When the reactant complex of the gas-phase oxidative addition Ir(C2H4)(acac) + HI → IrH(C2H4)(acac)I (singlet; acac: acetylacetonate) is calculated with PBE0-D3(BJ)//ωB97X-D3(BJ) (remark: not checked against measurements), the ΔH(298 K) relative to separated reactants is -118.3 kJ mol⁻¹.
We ran r2SCAN on substitutional beryllium on the gallium site neighboring substitutional chlorine on the oxygen site in monoclinic gallium oxide (charge +2, at a 4-fold site of Ga and a 3-fold site of O, C1 symmetry, local vibrational mode: the highest of 2) (remark: the ground state's spin is unsure) and found that its fraction of the mode's kinetic energy localized on the defect's Be atom is 0.66, its mode kinetic energy fraction on O at 1.57 Å from the defect's Be is 0.17 and its mode kinetic energy fraction on O at 1.58 Å from the defect's Be is 0.10.
We ran DD-RSH-CAM on substitutional antimony on the zinc site in ordered Mg₀.₅Zn₀.₅Se (P4̄m2, no. 115) (an ordered alloy) and found that its no-phonon line energy for hole trapping by the defect in charge state 0 is 2.45 eV, its Franck–Condon shift for hole capture at charge 0 is 0.80 eV, its mean phonon energy E_ph for capture of a hole by the 0 charge state is 18 meV, its lower limit on the Huang–Rhys factor for hole capture by a center of charge 0 is 45.1, its classical hole capture barrier from the configuration coordinate diagram (initial charge 0) is 0.86 eV and its emission peak energy for radiative hole capture in charge state 0 is 1.65 eV.
When an O atom (bonded to 2 In and 1 Ga; 2.50 Å from the defect) at interstitial H (charge -1; as a hydroxyl; nearest metals In at 2.5 Å, Ga at 2.7 Å, In at 2.8 Å, In at 2.8 Å and In at 3.1 Å) in amorphous In-Ga-O with In:Ga = 3:1 is calculated with LAK on r²SCAN geometries (remark: such values missed their lab check; a learned potential made the glass; metals trap two of the electrons, and in HSE06 such forms are almost never as stable as charge +1), the ¹⁷O quadrupole coupling C_Q (eQV_zz/h) is 3.88 MHz.
When an ordered monolayer of the alcohol C18H38O (R-OH → RO* + H*, R = octadecyl, H* on a surface anion) on adsorbate-free GaN(101̄0) (4.06 molecules per nm², 2 per cell) is calculated with optB88-vdW on rev-vdW-DF2 geometries (remark: this kind of calculation missed its lab check; such changes were mostly too negative), the coating-induced vacuum level shift without band bending is -0.35 eV.
We ran HSE06 on r²SCAN geometries on an In atom (neighbours O at 2.12, 2.14, 2.15, 2.26 and 2.29 Å; H at 1.87 Å; nearest metal Zn at 2.86 Å; 1.87 Å from the defect) at an O vacancy holding one H (charge -1; as H on metal; the missing O was bonded to 3 In and 1 Zn; nearest metals In at 1.8 Å, In at 2.1 Å, Zn at 2.2 Å, In at 2.3 Å and Ga at 3.2 Å) in amorphous In-Ga-Zn-O (In:Ga:Zn = 2:1:1) (remark: such values missed their lab check, which had only other elements; a learned potential made the glass; it may ionize in a larger cell; metals trap two of the electrons, and in HSE06 such forms are almost never as stable as charge +1) and found that its ¹¹⁵In C_Q is 220 MHz and its electric field gradient asymmetry parameter is 0.22.
When [ReO₃(OH)(H₂O)](aq) + C₄H₆O₆(aq) = [ReO₃(C₄H₅O₆)(H₂O)](aq) + H₂O (ligand, in any protonation state: L-tartrate) is calculated with PBE0-D3(BJ)/SMD//B3LYP-D4 with no outer waters (remark: not checked against measurements, and ωB97M-V/SMD's mean absolute error on binding constants is 9.3 log units), the log K at 25 °C is -1.9.
When an In atom (bonded to 6 O; 3.29 Å from the defect) at an O vacancy with one H 3.5 Å away (charge -1; as H on metal; the missing O was bonded to 1 Ga and 3 Zn; the metals nearest to the vacant site are Zn at 1.5 Å, Ga at 1.7 Å, Zn at 2.0 Å, In at 3.3 Å and Ga at 3.5 Å) in amorphous In-Ga-Zn oxide (In:Ga:Zn = 3:2:1) is calculated with r2SCAN (remark: such values missed their lab check, which had only other elements; a learned potential made the glass; metals trap two of the electrons, and in HSE06 such forms are almost never as stable as charge +1), the ¹¹⁵In C_Q is 186 MHz and the electric field gradient asymmetry parameter is 0.69.
When the band of the bend of OH bonded to Si (mixed with the Si-O stretch of OH bonded to Si; 2 modes per cell) at the reacting site after the step O-H* + O-HfI3* → (O)2HfI2* + HI (earlier: HfI4 binds at O-H and loses I as HI) on amorphous SiO₂ slab bearing 4.1 OH per square nanometer of surface (1.5 nm² cell) is calculated with PBEsol (remark: such values missed their lab check in r2SCAN+rVV10; one small patch, and a learned potential made the glass; the product may have lower forms; less sure, as it couples to atoms that were held), the intensity-weighted ⟨ν̃_harm⟩ is 857 cm⁻¹.
We ran HSE06 ΔSCF on r²SCAN+rVV10 geometries on a surface Hf atom (bonded to 3 O and 4 F, and to F of the adsorbate; 2.1 Å below the adsorbate-free surface's top heavy atom) beside intact adsorbed ClF3 on fluorinated monoclinic HfO2(-111), with 18.3 F per nm² (coverage 0.76 per nm²) (remark: its lab check passed, but had no case like this; the surface is metastable, as it has a lower form; partly dissociated, with a bond stretched by over 18%; its calibration, in a metal, may not carry over; a bond of the surface opens; less sure for a transition metal in a compound) and found that its BE(Hf 4f7/2) relative to E_vac of the surface prior to adsorption (single-line experimental calibration) is 24.93 eV.
We ran optB88-vdW//rev-vdW-DF2 on the dissociation of adsorbed CHC(O)CC(O)O into adsorbed CHC(O)CCO and O on Ir(100) (remark: not checked against measurements) and found that its reaction energy with each species adsorbed separately is 0.36 eV.
We ran RPBE//rev-vdW-DF2 on HCHO* dissociation to CH₂* and O* on the PhEt-covered Mo(110) surface (1.7 PhEt/nm²) (1.75 nm² cell, PhEt: ethylbenzene) (remark: not checked against measurements; the search may have missed a lower arrangement of the layer) and found that its reaction energy with each species adsorbed separately is -1.57 eV.